According to DSH, neutral V(Ca) in CaAlB3O7 (Cmme) (48-site supercell) has a calculated largest Eg near the Fermi energy of 6.885 eV, a calculated E_LUMO − E_HOMO of 1.350 eV, a total spin magnetic moment of the cell of 2 μB and a maximum local spin moment of 0.347 μB.

According to TPSS, neutral Cu(i) in Mg3ZnO4 (Imm2) (32-site supercell) has a calculated largest Eg near the Fermi energy of 1.259 eV and a calculated E_LUMO − E_HOMO of 0.000 eV.

At the r2SCAN level, InAl7N8 (Cm) shows a calculated largest Eg near the Fermi energy of 3.778 eV and a calculated E_LUMO − E_HOMO of 3.778 eV.

At the HSE06 level, Ni(Cr) in Ca2CrTaO6 (C2/m) (1 out of 4) (remark: not the ground state) shows a calculated largest Eg near the Fermi energy of 1.758 eV, a calculated E_LUMO − E_HOMO of 0.356 eV, a total spin magnetic moment of the cell of 10 μB and a maximum local spin moment of 2.797 μB.